Simulation summary

We ran DFT-r2SCAN on NiBa₂Si₃ (Fmmm) and found that its shortest Ni–Si bond length is 2.31 Å and its shortest Ba–Si bond length is 3.44 Å.

We ran r²SCAN+rVV10 on Al₂MgTe₂Se₂ (C2) and found that its shortest Al–Se bond length is 2.41 Å, its shortest Mg–Se bond length is 2.60 Å and its shortest Al–Te bond length is 2.61 Å.

When RhKF₄ (C2/c) is calculated with DFT-r2SCAN, the shortest Rh–F bond length is 1.96 Å and the shortest K–F bond length is 2.60 Å.

When SrZnCoP₂O₈ (P1̄) is calculated with r²SCAN+U, the shortest P–O bond length is 1.51 Å, the shortest Zn–O bond length is 1.93 Å, the shortest Co–O bond length is 2.02 Å and the shortest Sr–O bond length is 2.53 Å.